1. Zn-doped Σ7 (21-30)[0001] symmetric tilt grain boundary of hcp Ru, substitutional at the most compressed Ru site, one solute per 0.61 nm²: r2SCAN (remark: this method missed its lab check) E_seg vs. substitutional solute in bulk Ru (E_seg < 0: segregation favored) -0.67 eV